[the Boltzmann equation for a metal (on r2SCAN's electron-phonon coupling, with PBEsol's spin-orbit correction)] Y2C2Te (C2/c): conduction-electron mean free path at 300 K calculated with r2SCAN plus any correction for spin-orbit interaction = 4.3 nm, intrinsic (phonon-limited) resistivity ρ at 300 K = 192.82 μΩ cm, r2SCAN square-wire resistivity ρ (w = 8 nm, T = 300 K, any SOC correction included) = 185.5 μΩ cm, τ_Drude (300 K, r2SCAN, SOC-corrected where applicable) = 8.1 fs, resistivity along the most resistive direction divided by that along the least resistive (r²SCAN, any spin-orbit correction included) = 4.06, phonon-limited resistivity at 300 K along the most conductive direction (r2SCAN, with any spin-orbit correction) = 140.57 μΩ cm
[phonons alone in r2SCAN, at 300 K] ScC (Pnma): conduction-electron mean free path at 300 K calculated with r2SCAN plus any correction for spin-orbit interaction = 3.2 nm, ρph(300 K) from r2SCAN with any SOC correction = 127.43 μΩ cm
[the Boltzmann equation for a metal (on r2SCAN's electron-phonon coupling, with PBEsol's spin-orbit correction)] LuMgAg (P-62m): conduction-electron mean free path at 300 K calculated with r2SCAN plus any correction for spin-orbit interaction = 5.9 nm, ρph(300 K) from r2SCAN with any SOC correction = 26.60 μΩ cm, r2SCAN square-wire resistivity ρ (w = 8 nm, T = 300 K, any SOC correction included) = 24.5 μΩ cm, Drude transport lifetime τtr at T = 300 K = 9.4 fs, resistivity along the most resistive direction divided by that along the least resistive (r²SCAN, any spin-orbit correction included) = 1.77, phonon-limited resistivity at 300 K along the most conductive direction (r2SCAN, with any spin-orbit correction) = 18.89 μΩ cm
[the Boltzmann equation for a metal (on r2SCAN's electron-phonon coupling, with PBEsol's spin-orbit correction)] Ta3V2B6 (Cmmm): conduction-electron mean free path at 300 K calculated with r2SCAN plus any correction for spin-orbit interaction = 10.2 nm, ρph(300 K) from r2SCAN with any SOC correction = 14.32 μΩ cm, r2SCAN square-wire resistivity ρ (w = 8 nm, T = 300 K, any SOC correction included) = 26.3 μΩ cm, Drude transport lifetime τtr at T = 300 K = 17.3 fs, resistivity along the most resistive direction divided by that along the least resistive (r²SCAN, any spin-orbit correction included) = 1.21, phonon-limited resistivity at 300 K along the most conductive direction (r2SCAN, with any spin-orbit correction) = 13.28 μΩ cm
[phonons alone in r2SCAN, at 300 K] CaZn11 (I41/amd): conduction-electron mean free path at 300 K calculated with r2SCAN plus any correction for spin-orbit interaction = 16.4 nm, intrinsic (phonon-limited) resistivity ρ at 300 K = 15.52 μΩ cm
[phonons alone in r2SCAN, at 300 K] anti-NiAs-type NbN: conduction-electron mean free path at 300 K calculated with r2SCAN plus any correction for spin-orbit interaction = 15.5 nm, ρph(300 K) from r2SCAN with any SOC correction = 17.89 μΩ cm
[phonons alone in r2SCAN, at 300 K] LaNbSi (P4/nmm): conduction-electron mean free path at 300 K calculated with r2SCAN plus any correction for spin-orbit interaction = 5.0 nm, ρph(300 K) from r2SCAN with any SOC correction = 53.70 μΩ cm
[the Boltzmann equation for a metal (on r2SCAN's electron-phonon coupling, with PBEsol's spin-orbit correction)] WMoSi4 (P4/mmm): conduction-electron mean free path at 300 K calculated with r2SCAN plus any correction for spin-orbit interaction = 43.6 nm, intrinsic (phonon-limited) resistivity ρ at 300 K = 13.73 μΩ cm, r2SCAN square-wire resistivity ρ (w = 8 nm, T = 300 K, any SOC correction included) = 38.7 μΩ cm, τ_Drude (300 K, r2SCAN, SOC-corrected where applicable) = 63.5 fs, resistivity along the most resistive direction divided by that along the least resistive (r²SCAN, any spin-orbit correction included) = 1.43, phonon-limited resistivity at 300 K along the most conductive direction (r2SCAN, with any spin-orbit correction) = 10.96 μΩ cm
[the Boltzmann equation for a metal (on r2SCAN's electron-phonon coupling, with PBEsol's spin-orbit correction)] In3SbTe2 (Immm): conduction-electron mean free path at 300 K calculated with r2SCAN plus any correction for spin-orbit interaction = 10.0 nm, ρph(300 K) from r2SCAN with any SOC correction = 18.29 μΩ cm, r2SCAN square-wire resistivity ρ (w = 8 nm, T = 300 K, any SOC correction included) = 27.3 μΩ cm, τ_Drude (300 K, r2SCAN, SOC-corrected where applicable) = 8.4 fs, resistivity along the most resistive direction divided by that along the least resistive (r²SCAN, any spin-orbit correction included) = 1.30, phonon-limited resistivity at 300 K along the most conductive direction (r2SCAN, with any spin-orbit correction) = 16.14 μΩ cm
[the Boltzmann equation for a metal (on r2SCAN's electron-phonon coupling, with PBEsol's spin-orbit correction)] B11 TiAu (P4/nmm): conduction-electron mean free path at 300 K calculated with r2SCAN plus any correction for spin-orbit interaction = 8.0 nm, ρph(300 K) from r2SCAN with any SOC correction = 18.34 μΩ cm, r2SCAN square-wire resistivity ρ (w = 8 nm, T = 300 K, any SOC correction included) = 27.0 μΩ cm, τ_Drude (300 K, r2SCAN, SOC-corrected where applicable) = 16.9 fs, resistivity along the most resistive direction divided by that along the least resistive (r²SCAN, any spin-orbit correction included) = 2.90, phonon-limited resistivity at 300 K along the most conductive direction (r2SCAN, with any spin-orbit correction) = 14.34 μΩ cm
[the Boltzmann equation for a metal (on r2SCAN's electron-phonon coupling, with PBEsol's spin-orbit correction)] Zr5InPb3 (P63/mcm): conduction-electron mean free path at 300 K calculated with r2SCAN plus any correction for spin-orbit interaction = 3.5 nm, ρph(300 K) from r2SCAN with any SOC correction = 80.05 μΩ cm, r2SCAN square-wire resistivity ρ (w = 8 nm, T = 300 K, any SOC correction included) = 51.5 μΩ cm, τ_Drude (300 K, r2SCAN, SOC-corrected where applicable) = 10.4 fs, maximum-to-minimum directional resistivity ratio = 3.22, electrical resistivity due to phonon scattering at 300 K along the least resistive direction = 43.26 μΩ cm
[the Boltzmann equation for a metal (on r2SCAN's electron-phonon coupling, with PBEsol's spin-orbit correction)] BaHg (Pm-3m): conduction-electron mean free path at 300 K calculated with r2SCAN plus any correction for spin-orbit interaction = 6.3 nm, intrinsic (phonon-limited) resistivity ρ at 300 K = 27.37 μΩ cm, r2SCAN square-wire resistivity ρ (w = 8 nm, T = 300 K, any SOC correction included) = 38.9 μΩ cm, τ_Drude (300 K, r2SCAN, SOC-corrected where applicable) = 8.7 fs, resistivity along the most resistive direction divided by that along the least resistive (r²SCAN, any spin-orbit correction included) = 1.00, phonon-limited resistivity at 300 K along the most conductive direction (r2SCAN, with any spin-orbit correction) = 27.37 μΩ cm
[the Boltzmann equation for a metal (on r2SCAN's electron-phonon coupling, with PBEsol's spin-orbit correction)] ScHf3N4 (Pm-3m): conduction-electron mean free path at 300 K calculated with r2SCAN plus any correction for spin-orbit interaction = 6.5 nm, ρph(300 K) from r2SCAN with any SOC correction = 12.71 μΩ cm, r2SCAN square-wire resistivity ρ (w = 8 nm, T = 300 K, any SOC correction included) = 20.0 μΩ cm, τ_Drude (300 K, r2SCAN, SOC-corrected where applicable) = 6.0 fs, resistivity along the most resistive direction divided by that along the least resistive (r²SCAN, any spin-orbit correction included) = 1.00, phonon-limited resistivity at 300 K along the most conductive direction (r2SCAN, with any spin-orbit correction) = 12.71 μΩ cm
[phonons alone in r2SCAN, at 300 K] BaPdSi (P213): conduction-electron mean free path at 300 K calculated with r2SCAN plus any correction for spin-orbit interaction = 12.4 nm, intrinsic (phonon-limited) resistivity ρ at 300 K = 38.85 μΩ cm
[phonons alone in r2SCAN, at 300 K] Ti4CN3 (R-3m): conduction-electron mean free path at 300 K calculated with r2SCAN plus any correction for spin-orbit interaction = 5.0 nm, intrinsic (phonon-limited) resistivity ρ at 300 K = 18.29 μΩ cm
[phonons alone in r2SCAN, at 300 K] YMg4Pd (Pmma): conduction-electron mean free path at 300 K calculated with r2SCAN plus any correction for spin-orbit interaction = 7.8 nm, intrinsic (phonon-limited) resistivity ρ at 300 K = 22.89 μΩ cm
[the Boltzmann equation for a metal (on r2SCAN's electron-phonon coupling, with PBEsol's spin-orbit correction)] Pd8InBi2 (Immm): conduction-electron mean free path at 300 K calculated with r2SCAN plus any correction for spin-orbit interaction = 10.5 nm, intrinsic (phonon-limited) resistivity ρ at 300 K = 18.98 μΩ cm, r2SCAN square-wire resistivity ρ (w = 8 nm, T = 300 K, any SOC correction included) = 24.5 μΩ cm, τ_Drude (300 K, r2SCAN, SOC-corrected where applicable) = 16.8 fs, resistivity along the most resistive direction divided by that along the least resistive (r²SCAN, any spin-orbit correction included) = 2.57, phonon-limited resistivity at 300 K along the most conductive direction (r2SCAN, with any spin-orbit correction) = 11.84 μΩ cm
[the Boltzmann equation for a metal (on r2SCAN's electron-phonon coupling, with PBEsol's spin-orbit correction)] La3SnO (Pm-3m): conduction-electron mean free path at 300 K calculated with r2SCAN plus any correction for spin-orbit interaction = 2.7 nm, intrinsic (phonon-limited) resistivity ρ at 300 K = 44.67 μΩ cm, r2SCAN square-wire resistivity ρ (w = 8 nm, T = 300 K, any SOC correction included) = 53.7 μΩ cm, τ_Drude (300 K, r2SCAN, SOC-corrected where applicable) = 5.0 fs, resistivity along the most resistive direction divided by that along the least resistive (r²SCAN, any spin-orbit correction included) = 1.00, phonon-limited resistivity at 300 K along the most conductive direction (r2SCAN, with any spin-orbit correction) = 44.67 μΩ cm
[phonons alone in r2SCAN, at 300 K] ZnAl (R-3m): conduction-electron mean free path at 300 K calculated with r2SCAN plus any correction for spin-orbit interaction = 17.4 nm, ρph(300 K) from r2SCAN with any SOC correction = 4.23 μΩ cm
[the Boltzmann equation for a metal (on r2SCAN's electron-phonon coupling, with PBEsol's spin-orbit correction)] WMo (Cmmm): conduction-electron mean free path at 300 K calculated with r2SCAN plus any correction for spin-orbit interaction = 15.6 nm, ρph(300 K) from r2SCAN with any SOC correction = 5.70 μΩ cm, r2SCAN square-wire resistivity ρ (w = 8 nm, T = 300 K, any SOC correction included) = 15.3 μΩ cm, Drude transport lifetime τtr at T = 300 K = 14.9 fs, resistivity along the most resistive direction divided by that along the least resistive (r²SCAN, any spin-orbit correction included) = 1.01, phonon-limited resistivity at 300 K along the most conductive direction (r2SCAN, with any spin-orbit correction) = 5.68 μΩ cm
[phonons alone in r2SCAN, at 300 K] MAX-phase Mo2GaC: conduction-electron mean free path at 300 K calculated with r2SCAN plus any correction for spin-orbit interaction = 3.2 nm, intrinsic (phonon-limited) resistivity ρ at 300 K = 31.70 μΩ cm
[phonons alone in r2SCAN, at 300 K] Ti4ON3 (Pm-3m): conduction-electron mean free path at 300 K calculated with r2SCAN plus any correction for spin-orbit interaction = 2.3 nm, intrinsic (phonon-limited) resistivity ρ at 300 K = 27.25 μΩ cm
[phonons alone in r2SCAN, at 300 K] V4AlC3 MAX phase (P63/mmc): conduction-electron mean free path at 300 K calculated with r2SCAN plus any correction for spin-orbit interaction = 6.3 nm, intrinsic (phonon-limited) resistivity ρ at 300 K = 37.08 μΩ cm
[phonons alone in r2SCAN, at 300 K] YRh2Si2 (I4/mmm): conduction-electron mean free path at 300 K calculated with r2SCAN plus any correction for spin-orbit interaction = 9.5 nm, intrinsic (phonon-limited) resistivity ρ at 300 K = 18.75 μΩ cm
[phonons alone in r2SCAN, at 300 K] Pd2B (Pnnm): conduction-electron mean free path at 300 K calculated with r2SCAN plus any correction for spin-orbit interaction = 11.7 nm, intrinsic (phonon-limited) resistivity ρ at 300 K = 11.20 μΩ cm
[phonons alone in r2SCAN, at 300 K] LaMg4Ni (Pmma): conduction-electron mean free path at 300 K calculated with r2SCAN plus any correction for spin-orbit interaction = 4.6 nm, intrinsic (phonon-limited) resistivity ρ at 300 K = 42.46 μΩ cm
[phonons alone in r2SCAN, at 300 K] Sc5Ga2O2 (Imma): conduction-electron mean free path at 300 K calculated with r2SCAN plus any correction for spin-orbit interaction = 2.8 nm, ρph(300 K) from r2SCAN with any SOC correction = 125.65 μΩ cm
[the Boltzmann equation for a metal (on r2SCAN's electron-phonon coupling, with PBEsol's spin-orbit correction)] Zr3Te2 (I4/mmm): conduction-electron mean free path at 300 K calculated with r2SCAN plus any correction for spin-orbit interaction = 6.7 nm, ρph(300 K) from r2SCAN with any SOC correction = 51.52 μΩ cm, r2SCAN square-wire resistivity ρ (w = 8 nm, T = 300 K, any SOC correction included) = 56.4 μΩ cm, τ_Drude (300 K, r2SCAN, SOC-corrected where applicable) = 11.2 fs, maximum-to-minimum directional resistivity ratio = 13.21, electrical resistivity due to phonon scattering at 300 K along the least resistive direction = 35.64 μΩ cm
[the Boltzmann equation for a metal (on r2SCAN's electron-phonon coupling, with PBEsol's spin-orbit correction)] LaPtGe (I41md): conduction-electron mean free path at 300 K calculated with r2SCAN plus any correction for spin-orbit interaction = 2.2 nm, intrinsic (phonon-limited) resistivity ρ at 300 K = 116.64 μΩ cm, r2SCAN square-wire resistivity ρ (w = 8 nm, T = 300 K, any SOC correction included) = 124.1 μΩ cm, τ_Drude (300 K, r2SCAN, SOC-corrected where applicable) = 4.7 fs, resistivity along the most resistive direction divided by that along the least resistive (r²SCAN, any spin-orbit correction included) = 1.08, phonon-limited resistivity at 300 K along the most conductive direction (r2SCAN, with any spin-orbit correction) = 111.02 μΩ cm
[phonons alone in r2SCAN, at 300 K] BaMg9Cd2 (I41/amd): conduction-electron mean free path at 300 K calculated with r2SCAN plus any correction for spin-orbit interaction = 12.8 nm, ρph(300 K) from r2SCAN with any SOC correction = 28.80 μΩ cm
[phonons alone in r2SCAN, at 300 K] La3As2S (Immm): conduction-electron mean free path at 300 K calculated with r2SCAN plus any correction for spin-orbit interaction = 11.7 nm, intrinsic (phonon-limited) resistivity ρ at 300 K = 21.83 μΩ cm
[the Boltzmann equation for a metal (on r2SCAN's electron-phonon coupling, with PBEsol's spin-orbit correction)] Ta3Al2C (P4132): conduction-electron mean free path at 300 K calculated with r2SCAN plus any correction for spin-orbit interaction = 4.6 nm, ρph(300 K) from r2SCAN with any SOC correction = 96.33 μΩ cm, r2SCAN square-wire resistivity ρ (w = 8 nm, T = 300 K, any SOC correction included) = 152.6 μΩ cm, Drude transport lifetime τtr at T = 300 K = 13.6 fs, resistivity along the most resistive direction divided by that along the least resistive (r²SCAN, any spin-orbit correction included) = 1.00, phonon-limited resistivity at 300 K along the most conductive direction (r2SCAN, with any spin-orbit correction) = 96.33 μΩ cm